{"compound": "ordered W0.5Mo0.5S2", "system": "sheet, +2% uniaxial strain in its plane, at right angles to a shortest lattice vector", "method": "vdW-DF-cx", "ionisation energy [eV]": 5.89}
{"compound": "P (phosphorus)", "system": "sheet, -0.8% biaxial strain in its plane", "method": "revPBE", "ionisation energy [eV]": 5.01}
{"compound": "MoTe2 (molybdenum ditelluride)", "system": "sheet", "method": "DFT-LDA", "ionisation energy [eV]": 5.10}
{"compound": "ordered InSe0.5S0.5", "system": "sheet, +1.5% biaxial strain in its plane", "method": "RPBE", "remark": "doubtful", "ionisation energy [eV]": 6.03}
{"compound": "MoO2", "system": "sheet", "method": "r2SCAN meta-GGA", "ionisation energy [eV]": 6.89}
{"compound": "ordered GaSe0.5S0.5", "system": "sheet, +1% uniaxial strain along a shortest lattice vector", "method": "HSE06 hybrid DFT", "remark": "doubtful", "ionisation energy [eV]": 6.44}
{"compound": "InS (indium monosulfide)", "system": "sheet, on the lattice of InSe", "method": "DFT (PBEsol)", "ionisation energy [eV]": 5.69}
{"compound": "CdGeCl6", "system": "sheet", "method": "DFT (PBE)", "ionisation energy [eV]": 7.76}
{"compound": "PbSnO2", "system": "sheet, -1.5% uniaxial strain along a shortest lattice vector", "method": "r2SCAN meta-GGA", "remark": "doubtful", "ionisation energy [eV]": 6.04}
{"compound": "TlI (thallium iodide)", "system": "sheet, +4.5% biaxial strain in its plane", "method": "r2SCAN meta-GGA", "ionisation energy [eV]": 5.82}
{"compound": "Hf4TiSe10", "system": "sheet, +1% biaxial strain in its plane", "method": "DFT (PBEsol)", "ionisation energy [eV]": 5.43}
{"compound": "MoSTe", "system": "sheet", "method": "DFT (PBE)", "remark": "doubtful", "ionisation energy [eV]": 5.82}